[rigid-ion Morse (force field)] SnSi3O8 (P2/m), biaxial ε∥ = +1.6%, (001) plane: volume = 9.3 Å³/atom